DFT results

| compound | space group | system | theory | remark | relaxation energy (charge -1, from the geometry of charge -2) [eV] | Huang Rhys factor (charge -1, from the geometry of charge -2) | effective phonon energy (charge -1, along the -1/-2 configuration coordinate) [meV] | relaxation energy (charge -2, from the geometry of charge -1) [eV] | Huang Rhys factor (charge -2, from the geometry of charge -1) | effective phonon energy (charge -2, along the -1/-2 configuration coordinate) [meV] |
|---|---|---|---|---|---|---|---|---|---|---|
| monoclinic ZrO$_2$ | P2$_1$/c | zirconium-site vanadium, spin magnetic moments of 2 and 3 μB in charge states -1 and -2, respectively | DD-r²SCAN | such values missed their lab check | 1.08 | 22 | 42 | 1.12 | 25 | 39 |